Simulation summary

According to r2SCAN+rVV10, a molybdenum substitutional on vanadium (8-fold site) in orthorhombic V3Ru5 [Pbam, orthorhombic] (sublattice concentration 1/12) has a DOS near EF (about ±0.4 eV) of 0.526 states/eV per atom.

According to PBEsol+D3(BJ), the (010) surface of InGaP2 [Cm] (6.0 Å film) has a CBM depth below vacuum of 4.73 eV.

According to DFT (PBEsol), a tin substitutional on gallium (site 1 of 3) in orthorhombic Y2Cu3InGa4 [C222, orthorhombic] (sublattice concentration 1/12) has a DOS near EF (about ±0.4 eV) of 0.346 states/eV per atom.

At the PET-OMat-S (machine-learned potential) level, the (11-20) surface of FeCo7 [P-6m2] (3.7 Å film) shows a specific surface energy of 2.54 J/m2.

According to DFT (LDA), monoclinic CaCdC4N4S4 [C2, monoclinic] (remark: doubtful) has a hole effective mass (harmonic mean over directions) of 3.767 m_0.

At the DFT (PBEsol) level, the (10-10) surface of Bi2SbTe [R-3m] (4.0 Å film) (remark: doubtful) shows a DOS near EF (about ±0.2 eV) of 0.625 states/eV per atom.

At the optB88-vdW level, pucherite (bismuth orthovanadate) (remark: doubtful: it includes the strain energy of another functional's geometry) shows a ΔHf of -2.19 eV atom⁻¹.

At the hybrid DFT (HSE06) level, the (11-20) surface of Co2AgCu [R-3m] (5.2 Å film) shows a calculated Eg of 0.00 eV.

At the DFT (LDA) level, a fluorine substitutional on oxygen (site 2 of 3) in orthorhombic BaO6Cl2 [Fdd2, orthorhombic] (sublattice concentration 1/24) shows a net spin magnetization integrated over the cell of 1 Bohr magnetons and a largest atomic spin magnetic moment of 0.390 Bohr magnetons.

At the mBEEF level, a neutral vacancy on the hafnium sublattice (next to 3 S) in trigonal Hf3S3Se2Te [P3m1, trigonal] (36-atom cell, chemical potentials of the pure elements) (remark: doubtful: it includes the strain energy of another functional's geometry) shows a ΔEf of 4.39 eV.

According to DFT (r2SCAN), the (110) cubic cesium hexachlororuthenate surface [Fm-3m, cubic] (thickness t = 14.3 Å) has a CBM depth below vacuum of 5.77 eV.

At the DFT (r2SCAN) level, a sheet of MgSn3O4 [I4mm] (1 layer) (remark: doubtful) shows an ionization potential (IP) of 3.42 eV.

At the DFT (r2SCAN) level, tetragonal TaNb4 [I4/m, tetragonal] shows a DOS near EF (about ±0.4 eV) of 1.365 states/eV per atom.

At the MS1 level, the (101) tetragonal Ti2TaSi2 surface [P4/mbm, tetragonal] (thickness t = 9.0 Å) shows a calculated Eg of 0.00 eV.

According to DFT (LDA), monoclinic Cs2NH5 [Cm, monoclinic] has a calculated Eg of 2.57 eV.

At the HISS level, the (001) monoclinic TiMnO4 surface [P2/c, monoclinic] (thickness t = 4.9 Å) (remark: not the ground state) shows a calculated Eg of 2.91 eV.

At the hybrid DFT (HSE06) level, the (100) tetragonal Rh4Ni3Ge surface [I4/mmm, tetragonal] (thickness t = 3.8 Å) (remark: doubtful) shows an electron work function of 4.72 eV.

According to hybrid DFT (HSE06), trigonal TaWC [P-3m1, trigonal] has an elastic constant C33 of 580.4 GPa, an elastic constant C44 of 169.3 GPa and a Poisson's ratio νH in the Hill approximation of 0.256.

According to OFR2, an antimony substitutional on arsenic in tetragonal Y2ScAs2 [P4/mbm, tetragonal] (sublattice concentration 1/12) (remark: doubtful: it includes the strain energy of another functional's geometry) has a substitutional energy of 0.93 eV.

At the hybrid DFT (HSE06) level, a neutral vacancy on the selenium sublattice (site 3 of 3) in trigonal HgZn3Se3Te [P3m1, trigonal] (32-atom cell, chemical potentials of the pure elements) (remark: doubtful: it includes the strain energy of another functional's geometry) shows a ΔEf of 4.04 eV.

At the MS0 level, triclinic Sr8SiGe3O16 [P1, triclinic] (remark: doubtful: it includes the strain energy of another functional's geometry) shows a formation energy referenced to the P21/c phases of Sr2SiO4 and Sr2GeO4 of 2.528 meV/atom.

According to DFT (r2SCAN), the (001) tetragonal Sc4BBi2 surface [I4/mmm, tetragonal] (thickness t = 15.0 Å) has a mean nearest-neighbour distance of 2.530 Å, a film thickness t from the outermost nuclear positions of 12.11 Å and a shortest interatomic contact of 2.260 Å.

According to HSEsol, an iron substitutional on iridium in L12 TiIr3 (sublattice concentration 1/24) has a DOS near EF (about ±0.4 eV) of 0.472 states/eV per atom, a spin polarization near EF of 0.18 %, a net spin magnetization integrated over the cell of 3.092 Bohr magnetons and a largest atomic spin magnetic moment of 3.407 Bohr magnetons.

At the hybrid DFT (HSE06) level, the (110) tetragonal MnIr4 surface [I4/m, tetragonal] (thickness t = 4.2 Å) (remark: not the ground state) shows a calculated Eg of 0.00 eV.